First-principles data

[DFT-HSE06] HgSnAs2 [Cm] (remark: doubtful: it includes the strain energy of another functional's geometry): E_f = -0.02 eV per atom
[DFT-r2SCAN] Na3TaSe3Te [Cmc21]: E_f = -1.08 eV per atom
[DFT-r2SCAN] FeMoB2 [Amm2]: E_f = -0.34 eV per atom
[DFT-r2SCAN] GdKSe2 [R-3m]: E_f = -2.02 eV per atom
[DFT-HSE06] Hf2Ni4ZnAl [P-3m1]: E_f = -0.53 eV per atom
[MACE-MPA-0 (machine-learned potential)] CsGeBiI6 [P-31m]: E_f = -0.80 eV per atom
[DFT-r2SCAN] W2Ru3Ni [Cm]: E_f = 0.17 eV per atom
[DFT-r2SCAN] ordered Hf0.5Ti0.5Se2 [Cm] (remark: doubtful: it includes the strain energy of another functional's geometry): E_f = -1.41 eV per atom
[DFT-PBEsol] Cs4CrS4 [I-42m]: E_f = -1.02 eV per atom
[DFT-r2SCAN] La2FeIr4Ge3 [P-4m2] (remark: not the ground state): E_f = -0.77 eV per atom
[DFT-r2SCAN] HgInPTe [R3m]: E_f = -0.23 eV per atom
[PET-OMAD-S (machine-learned potential)] Hf3TaP4 [P3m1]: E_f = -1.21 eV per atom